First-principles data

At the vdW-DF3-opt2 level, As1 In2 P1 (Imm2) (remark: doubtful: it includes the strain energy of another functional's geometry) shows an energy relative to the P4/nmm order of 1.905 meV/atom.